formula & symmetry & system & functional & density of electronic states g(E) within roughly 0.2 eV on either side of the Fermi level [states/eV per atom] \\
\hline
Ti2Te3 & C2/m & (100) surface, 18.0 Å film & r2SCAN & 0.678 \\